Computed values

Mn-substituted 4H-SiC (P63mc, 6.25% of Si atoms replaced, dopant density 3.0×10²¹ cm⁻³), periodic array of neutral dopants, site beside 4 C (quasi-cubic), at the undoped r2SCAN lattice, site symmetry 3m, no spin-orbit coupling by HSE06 on r2SCAN geometries (remark: not checked against measurements; another form is close in energy, and other methods may prefer it; one dopant per cell can't show mixed charge states) → number of itinerant carriers in the host bands per dopant 0.00
Fd-3m Si with [O_Si] = 1.5×10²¹ cm⁻³ (3.12% of lattice sites), periodic array of neutral dopants, at the undoped r2SCAN lattice, site symmetry mm2, no spin-orbit coupling by LAK on r2SCAN geometries (remark: not checked against measurements; the host is distorted throughout the cell; one dopant per cell can't show mixed charge states) → number of itinerant carriers in the host bands per dopant 0.00